HSE06 on r²SCAN geometries gives a Ga atom (bonded to 4 O; to 5 O without the defect; 2.28 Å from the defect) at an O vacancy (charge +2; the missing O was bonded to 2 Ga and 1 Zn; nearest metals Zn at 1.8 Å, Ga at 2.2 Å, Ga at 2.3 Å, Zn at 2.9 Å and Zn at 3.4 Å) in InGaZnO4 in the amorphous phase (remark: such values missed their lab check; a learned potential made the glass) a quadrupole coupling C_Q of ⁷¹Ga of -12.7 MHz.